Task: estimate the PBEsol ΔSCF on r2SCAN+rVV10 geometries result for a surface Ti atom (bonded to 5 O, and to F of the adsorbate; 0.8 Å below the adsorbate-free surface's top heavy atom) beside intact adsorbed hexafluoroacetylacetone (enol) on bare anatase TiO2(101) (coverage 0.86 per nm²) (remark: its lab check passed, but had no case like this; its calibration, in a metal, may not carry over; at best metastable, as a reacted form is lower; less sure, as electrons probably drifted into a level that the hole pulls down; less sure for a transition metal in a compound).
Answer: Ti 2p3/2 core ionization energy (relative to the vacuum level of the surface with no adsorbate, calibrated using one experimental peak) 462.80 eV